Q: What does RPBE at r²SCAN's lattice give for Mg_Si–Ti_Si in β-Si3N4 (charge -2, C1 symmetry, local vibrational mode: the 2nd highest of 4, mostly of atoms other than the defect's Mg) (remark: may lie within the host's longitudinal optical band)?
A: The wave number within the harmonic approximation is 1179 cm⁻¹.

Q: What does r²SCAN+rVV10 give for NH3 adsorbed on bare wurtzite-phase ZnO(10-10) (intact molecule, surface coverage 0.75 nm^-2)?
A: The distortion energy of the surface on adsorption is 0.30 eV, the deformation energy of the adsorbate is 0.02 eV, the interaction energy between the deformed adsorbate and the deformed surface is -1.78 eV, the nonlocal dispersion component of E_ads is -0.13 eV, the change in zero-point energy upon adsorption is 0.12 eV and the maximum adsorbate vibrational wavenumber (harmonic approximation) is 3579 cm⁻¹.

Task: estimate the LC-ωPBE-D3(BJ)/SMD//B3LYP-D4 result for Si-Cl scission by OH⁻ (aq., SiH2(SiH3)-Cl cluster for post-halogen-etch Si) (reactants plus 3 explicit H2O, etchant conc. 1 M, direct non-adduct route) (remark: this method missed its lab check; rough, as its top isn't a saddle).
Answer: Gibbs free energy of activation ΔG‡ at 25 °C for the greatest climb from the reactants or any previously reached minimum 30.4 kJ mol⁻¹ and base-10 logarithm of the per-bond Eyring rate in s⁻¹ at 25 °C and an etchant concentration of 1 mol L⁻¹ 7.5

Task: estimate the PBE0-D3(BJ)//ωB97X-D3(BJ) result for the gas-phase ion-pair formation e⁻ + GeMe3(StBu) → GeMe2(StBu)⁺ + CH3⁻ + e⁻ (remark: not checked against measurements).
Answer: thermochemical onset at 0 K 9.23 eV

Q: What does a collision-limit estimate on ωB97M(2)//PBE0-D3(BJ) give for the gas-phase reaction InMeF2 → InMeF + F (remark: not checked against measurements)?
A: The maximum possible log10 k∞ at 200 °C, k∞ in s⁻¹ is -33.6, the maximum possible log10 k∞ at 300 °C, k∞ in s⁻¹ is -24.6 and the maximum possible log10 k∞ at 400 °C, k∞ in s⁻¹ is -18.3.

Task: estimate the r²SCAN molecular dynamics result for a recoiling N atom in AlN (P6_3mc) (wurtzite, coordinated by 4 Al, 192-atom supercell at 0 K, recoil direction about 3° from [0001] and 69° from the direction to a bonded neighbor, impact parameter 0.2 Å with the Al atom 3.1 Å ahead, single trajectory at a recoil energy of 74 eV).
Answer: time at which the potential energy reaches its maximum 55.0 fs, recoil atom displacement at peak potential energy 3.22 Å, minimum Al–Al distance reached in the cell 1.86 Å, minimum Al–N distance reached in the cell 0.97 Å and minimum N–N distance reached in the cell 1.27 Å

Q: What does r²SCAN+rVV10//rev-vdW-DF2 give for the reaction HCl* → Cl* + H* on Mo(110) (remark: not checked against measurements)?
A: The energy change of the surface reaction, each species adsorbed on its own is -2.68 eV.

Q: What does r²SCAN-D4//ωB97X-D3(BJ) give for the dissociative (e,2e) ionization of gas-phase Ni(CO)2(NH3) to NH3⁺ and neutral Ni(CO)2 (remark: not checked against measurements)?
A: The thermochemical onset at 0 K is 11.04 eV.

Q: What does transition-state theory on RPBE with PBEsol's prefactor give for the isolated W adatom on Pt(111) at an A step (square microfacet) (remark: the same calculation in r2SCAN+rVV10 missed its lab check on barriers; the adatom is metastable, as it's lower once it enters or rearranges the surface)?
A: The rate constant k(25 °C) per path for descent of the step by hopping is 7.5e-10 s⁻¹, the rate constant k(100 °C) per path for descent of the step by hopping is 1.7e-05 s⁻¹, the rate constant k(250 °C) per path for descent of the step by hopping is 1.6 s⁻¹ and the rate constant k(400 °C) per path for descent of the step by hopping is 950 s⁻¹.

Q: What does DD-RSH-CAM give for the Au_Ga defect in ZnInGaO4 (R3m) (remark: this charge state isn't settled)?
A: The d_min(Au–O), q = +2 is 1.95 Å, the off-center distance of the Au dopant, charge state +2 is 0.57 Å, the d_min(Au–O), q = 0 is 1.96 Å, the off-center distance of the Au dopant, charge state 0 is 0.05 Å, the d_min(Au–O), q = -1 is 2.07 Å and the off-center distance of the Au dopant, charge state -1 is 0.09 Å.

Q: What does HSE06 on r²SCAN geometries give for an O atom (bonded to 3 Ga at 1.87 to 1.90 Å) in non-crystalline In–Ga–Zn oxide with [In]:[Ga]:[Zn] = 1:3:2 (defect-free, melt-quenched sample 7) (remark: such values missed their lab check; a learned potential made the glass)?
A: The ¹⁷O quadrupole coupling constant (C_Q) is 6.47 MHz.

Q: What does hybrid DFT (HSE06) give for H on Se's site in free-standing monolayer 1T-SnSe2 (remark: depends on the cell's size; a lower bound, as the guest's own compounds aren't counted; not checked against measurements)?
A: The energy of formation when neutral, tin-rich, taking hydrogen from H2 gas is 1.11 eV and the energy of formation when neutral, selenium-rich, taking hydrogen from H2 gas is 1.72 eV.

Task: estimate the DD-PBE0 + transition-state theory with r²SCAN prefactors result for amorphous indium gallium zinc oxide (In:Ga:Zn = 3:1:2 in atomic ratio) with interstitial hydrogen (remark: a learned potential made the glass; the activation energy is too high, to judge by measurements).
Answer: standard deviation across samples of the Arrhenius activation energy of defect diffusion, charge state +1, 100 to 400 °C 0.21 eV

Task: estimate the LAK on r²SCAN geometries result for an In atom (bonded to 6 O; 3.30 Å from the defect) at an O vacancy holding two H (charge 0; as two H on metals; the missing O was bonded to 2 In and 2 Zn; nearest metals Zn at 1.9 Å, Zn at 2.3 Å, In at 2.4 Å, In at 2.6 Å and Zn at 2.7 Å) in amorphous In-Zn oxide (In:Zn = 1:3) (remark: such values missed their lab check, which had only other elements; a learned potential made the glass; includes a lasting rearrangement of the glass; the sign means little, as η is near 1).
Answer: C_Q (e²qQ/h) of ¹¹⁵In -121 MHz

Task: estimate the B2GP-PLYP-D3(BJ)//ωB97X-D3(BJ) result for the gas-phase dissociative electron attachment e⁻ + VO(NH2)3 → V(NH2)3⁻ + O (remark: not checked against measurements).
Answer: thermochemical onset at 0 K 6.57 eV

Q: What does optB88-vdW//rev-vdW-DF2 give for Zn(C2H5)2* dissociation into Zn(C2H5)* and C2H5* on Cl-precovered Rh(111) (6.0 Cl/nm²) (surface cell area 1.01 nm²) (remark: the same calculation in rev-vdW-DF2 missed its lab check on clean surfaces' barriers)?
A: The barrier height from the adsorbed reactant to the transition state is 0.08 eV.

Q: What does ωB97M-V/C-PCM//B3LYP-D4 with no outer waters give for the ligand exchange reaction [Ru(H2O)6]²⁺ + C6H5N3 → [Ru(C6H5N3)(H2O)5]²⁺ + H2O in water (ligand, in any protonation state: benzotriazole) (remark: the same calculation in ωB97M-V/SMD missed its lab check)?
A: The lg K for complex formation at 25 °C is 6.5.

Q: What does PBE0-D3(BJ) on r²SCAN+rVV10 geometries give for one triplet O2 molecule in amorphous SiO2 (remark: not checked against measurements; a learned potential made the glass; the search can miss sites where the gas takes an electron or reacts)?
A: The activation energy for permeation, from the gas phase to the top of the easiest path through the glass (median of 5 cells) is 0.66 eV and the activation energy for diffusion, from the most stable site to the top of the easiest path through the glass (median of 5 cells) is 0.89 eV.

Q: What does hybrid DFT (HSE06) give for δ′-Ti2N (crystal structure from r2SCAN)?
A: The areal ballistic conductance for transport normal to the (001) plane is 0.291 ×10¹⁵ S/m², the areal ballistic conductance for transport normal to the (100) plane is 0.418 ×10¹⁵ S/m², the areal ballistic conductance for transport normal to the (110) plane is 0.449 ×10¹⁵ S/m², the areal ballistic conductance for transport normal to the (101) plane is 0.407 ×10¹⁵ S/m² and the areal ballistic conductance for transport normal to the (111) plane is 0.437 ×10¹⁵ S/m².

Task: estimate the LDA on rescaled PBEsol geometries result for the step along [1-11] on the (110) surface of NiAl (Pm-3m) (non-reconstructed (6 5 -1) vicinal slab, 1 ML step height, 12.9 Å terrace width) (remark: such dipoles came out smaller than the few measured ones).
Answer: electric dipole moment of one repeat length of step (positive for work function change ΔΦ < 0) 0.188 D

Q: What does optB88-vdW//r²SCAN+rVV10 give for the reaction Mo(PhEt)2 → C16H19Mo* + H* (by C-H scission; Mo(PhEt)2 = bis(ethylbenzene)molybdenum) at a full inhibitor layer of butanethiol (bound by BuSH → C4H9* + S* + ½ H2; 2.7 per nm²), less one molecule per cell, on bare W(110) surface (1.48 nm² supercell) (remark: not checked against measurements; a structure isn't fully relaxed)?
A: The E_TS − E(separated reactants) is -0.88 eV, the change in transition-state energy due to the inhibitor (inhibited − uninhibited, most favorable site on each) is 2.01 eV and the reaction energy from the separated reactants to the adsorbed products is -1.78 eV.

Task: estimate the DFT-LDA result for polar o-ZrO2 with 6.25% of the cations replaced by Er and 1.56% of the O sites left vacant as compensation (one Zr30Er2O63 quasi-random supercell as a single-domain (111) film, equibiaxial strain of +2%, Voigt axes set with 1 on the long axis and 3 on the polarization vector counted from the fluorite structure) (remark: not checked against measurements).
Answer: piezoelectric modulus e33 -1.28 C/m2, piezoelectric modulus e31 -1.08 C/m2, piezoelectric modulus e32 -1.64 C/m2, piezoelectric modulus e15 -0.13 C/m2 and piezoelectric modulus e24 0.87 C/m2

Q: What does r²SCAN+rVV10 give for the reaction HfCp(NMe2)3 → Hf(C5H5)(NMe2)2* + NMe2* (dissociative adsorption) on uncovered monoclinic HfO2(-111) (1.31 nm² surface cell) (remark: the saddle covers only a later part of the step; the saddle may be that of another motion)?
A: The Bader charge of the reacting O atom at the transition state is -1.35 e and the Bader charge of the reacting N atom at the transition state is -1.22 e.

Task: estimate the r²SCAN+rVV10//rev-vdW-DF2 result for the reaction Ru(EtCp)2(g) + SiH3N(CH3)2(g) → RuSi(s) + 2 cyclo[C(CHCH3)CHCHCHCH](g) + CH3NCH2(g) + 3 H2(g) (remark: this method missed its lab check, putting depositions too far uphill).
Answer: reaction energy (electronic) 2.97 eV, free energy change of the reaction at 200 °C, 1 bar of each gas -0.34 eV, free energy change of the reaction at 300 °C, 1 bar of each gas -0.91 eV and free energy change of the reaction at 400 °C, 1 bar of each gas -1.49 eV

Task: estimate the r²SCAN+rVV10//rev-vdW-DF2 result for the bond scission of adsorbed CFO that gives CF* and O* on ruthenium (0001) (remark: the same calculation in rev-vdW-DF2 missed its lab check).
Answer: barrier height from the adsorbed reactant to the transition state 1.23 eV

Q: What does HSE06 (partly with r²SCAN force constants) + T-matrix and Boltzmann transport give for Al on In's site in wurtzite InN (P63mc) (neutral, 1e20 defects/cm³) (remark: the same calculation in r2SCAN missed its lab check)?
A: The mean phonon-defect scattering rate at 0.5 THz (force-constant perturbation only) is 0.0054 ns⁻¹, the mean phonon-defect scattering rate at 1 THz (force-constant perturbation only) is 0.088 ns⁻¹, the mean phonon-defect scattering rate at 1.5 THz (force-constant perturbation only) is 0.48 ns⁻¹, the mean phonon-defect scattering rate at 2 THz (force-constant perturbation only) is 1.7 ns⁻¹, the mean phonon-defect scattering rate at 3 THz (force-constant perturbation only) is 21 ns⁻¹ and the mean phonon-defect scattering rate at 4 THz (force-constant perturbation only) is 34 ns⁻¹.

Q: What does DFT (r2SCAN) give for zinc blende AlN with In on 25% of the cation sites (stress-free, one quasi-random Al36In12N48 cell) (remark: not checked against measurements)?
A: The a-axis lattice parameter is 4.522 Å.

Task: estimate the r²SCAN with spin–orbit coupling + Boltzmann transport with a constant mean free path result for YCu4Al8 (I4/mmm) (crystal structure from r2SCAN) (remark: the same calculation in r2SCAN missed its lab check).
Answer: 1/(e·abs(mean R_H)) at 295 K 25.4 ×10²² cm⁻³ and μ_Hall/ℓ (T = 295 K, MFP ℓ in nm) 0.141 cm²/Vs

Task: estimate the DFT (r2SCAN) result for interstitial N at the coincidence interface of tetragonal MoSi2(110) with bcc Ta(110) (3:7 surface-cell matching with a 24.7° twist, tantalum strained in plane by 1.4% and -3.1%, one interstitial solute per 1.06 nm² at its most stable site) (remark: not checked against measurements; an idealized interface, with no sites tried inside the Ta).
Answer: energy of the segregated solute minus that of the solute at an interstitial site in bulk MoSi2 -5.39 eV

Q: What does scalar-relativistic MP2 give for the Ga + Ge system (two neutral atoms in free space) (head-on impact, CM-frame energies, lowest electronic state obtained) (remark: not checked against measurements)?
A: The r_min at 1 eV is 1.793 Å, the r_min at 3 eV is 1.684 Å, the r_min at 10 eV is 1.486 Å, the r_min at 30 eV is 1.258 Å, the r_min at 100 eV is 1.004 Å and the r_min at 300 eV is 0.798 Å.

Task: estimate the RPBE at r²SCAN's lattice result for B on Ga's site next to interstitial H in wurtzite GaN (P63mc) (charge +1, Cs symmetry, local vibrational mode: the 3rd highest of 13).
Answer: wave number within the harmonic approximation 952 cm⁻¹

Task: estimate the ωB97M-V/SMD//B3LYP-D4 result for ScF2(H2O)-OSc(OH)2(H2O)(aq) (before any attack on the bond shown by the dash, its lowest tautomer has a proton moved).
Answer: Sc–O(leaving group) Wiberg bond index 0.50, IAO charge on the central Sc atom 1.57 e, q_IAO(leaving O) -0.85 e, HOMO eigenvalue -11.010 eV and lowest unoccupied molecular orbital (LUMO) energy (state may be diffuse) 0.459 eV